First-principles data

When CoPt2NiSi2 in R3m is calculated with SevenNet-0 (machine-learned potential) (remark: doubtful: it relaxed to a cell whose proportions differ from the given one's by over 8%), the formation enthalpy is -0.5 eV atom⁻¹.
We ran DFT (PBEsol) on monoclinic Na2LaSbTe4 in P2/m and found that its formation enthalpy is -0.9 eV atom⁻¹.
When tetragonal beryllium silver bromide (BeAg2Br4) in I-42m is calculated with DFT (r2SCAN), the formation enthalpy is -0.8 eV atom⁻¹.
When SnPt2Se6 in C2/m is calculated with optB88-vdW (remark: doubtful: it includes the strain energy of another functional's geometry), the formation enthalpy is -0.4 eV atom⁻¹.
When monoclinic CuBSe2 in C2/m is calculated with hybrid DFT (HSE06), the formation enthalpy is -0.1 eV atom⁻¹.
We ran optB88-vdW on orthorhombic zirconium tungsten boride (ZrW3B4) in Pmm2 (remark: doubtful: it includes the strain energy of another functional's geometry) and found that its formation enthalpy is -0.4 eV atom⁻¹.
When monoclinic ordered Ga0.25In0.75As0.5P0.25Sb0.25 in Pm is calculated with PET-OMat-S (machine-learned potential), the formation enthalpy is -0.2 eV atom⁻¹.
We ran DFT (PBEsol) on monoclinic PbCd2Se2S in Cm and found that its formation enthalpy is -0.5 eV atom⁻¹.